{"compound": "V_O–N complex near the a-SiO2/a-InGaZnO4 interface, model 2", "system": "within non-crystalline InGaZnO4, 1.2 Å from interface no. 1", "method": "TASK", "remark": "one site in one model; a metastable level in HSE06; the glass itself may hold the carrier; the same calculation in HSE06 missed its lab check", "defect level (+2/+1) above EV of a-InGaZnO4 [eV]": 0.15}